Calculated properties

According to PBEsol, Sc<sub>2</sub>GaSi<sub>2</sub> [P4/mbm] has an intrinsic resistivity at 300 K of 26 micro-ohm cm.

At the rVV10 level, CaMnBr<sub>5</sub>Cl [P1] shows a compression modulus of 15 GPa.